First-principles data

According to DFT-r2SCAN, F on O's site next to a vacancy of O in β-Ga2O3 (C2/m) (charge +1, on the O site with 3 Ga at 1.84 to 1.94 Å) (remark: such values missed their lab check, which had only other elements) has an initial-state Ga 2p binding-energy shift from the perfect crystal (one atom 1.0 Å from the defect's centre) of 0.89 eV, an initial-state Ga 2p binding-energy shift from the perfect crystal (one atom 2.2 Å from the defect's centre) of 0.52 eV, an initial-state Ga 2p binding-energy shift from the perfect crystal (one atom 2.5 Å from the defect's centre) of 0.61 eV, an initial-state Ga 2p binding-energy shift from the perfect crystal (one atom 3.2 Å from the defect's centre) of 0.78 eV and an initial-state Ga 2p binding-energy shift from the perfect crystal (one atom 3.3 Å from the defect's centre) of 0.62 eV.